We ran r²SCAN on K2HgSnSe4 [I-42m] (remark: doubtful) and found that its electron effective mass m* is 0.27 m₀.

When C6H2Br2N2O [P212121] (under 3 GPa pressure) is calculated with r2SCAN+D3(BJ)-ATM, the electron effective mass m* is 3.24 m₀.

We ran TASK on MgBe3Se4 [P-43m] (-1.5% equibiaxial strain in (001)) and found that its electron effective mass m* is 0.40 m₀.

We ran r²SCAN on Y4Hf3Zr3O18 [Cm] (at 7.5 GPa) (remark: doubtful) and found that its electron effective mass m* is 0.94 m₀.

We ran AM05 on CsAlS2 [C2/c] (with the lattice vectors of CsAlSe2) and found that its electron effective mass m* is 0.35 m₀.

When Cs2TlCl5 [I4mm] (uniaxial ε_[110] = +1.5%, ε_⊥ = 0) is calculated with LAK, the electron effective mass m* is 0.66 m₀.

When C8H9ClN2O3 [P-1] is calculated with HSE03+SOC (remark: doubtful), the electron effective mass m* is 5.25 m₀.

We ran vdW-DF3-opt2 on BaSr3O3 [Ima2] (remark: doubtful) and found that its electron effective mass m* is 0.30 m₀.

When t-HfO2 ([110] axis strained uniaxially by +0.8%) is calculated with AK13, the electron effective mass m* is 0.91 m₀.

We ran r²SCAN on ZrTiNi2Si2 [P-4m2] (remark: doubtful) and found that its electron effective mass m* is 0.77 m₀.

We ran mTASK on 2H-CuAlO2 [P63/mmc] (remark: doubtful: differences from other cells or methods may come from unequal k-meshes, smearings or other settings) and found that its electron effective mass m* is 0.73 m₀.

We ran GGA-PBEsol on Ca2AlBiO6 [R3] and found that its electron effective mass m* is 0.61 m₀.